Calculated properties

Task: estimate the transition-state theory on r2SCAN+rVV10 result for the etch step (*O)3SiF + Cl(g) → (*O)2SiClF + *O• (Cl• breaking the Si-O back bond, from the Si side) on amorphous SiO2 with 4.1 F per nm² (at a site where one Si atom starts bonded to F at 1.56, O at 1.61, O at 1.62, O at 1.63 Å, 1.45 nm² cell) (remark: this method missed its lab check on barriers; one patch of a glass that a learned potential made; one site of one small amorphous model; semilocal DFT tends to lower or remove radicals' barriers; the surface is metastable, as it has a lower form).
Answer: log10 of the kinetic constant in s⁻¹ for the adsorbed molecule passing over the barrier at 25 °C -7.0, log10 of the kinetic constant in s⁻¹ for the adsorbed molecule passing over the barrier at 250 °C 1.2 and log10 of the kinetic constant in s⁻¹ for the adsorbed molecule passing over the barrier at 600 °C 5.6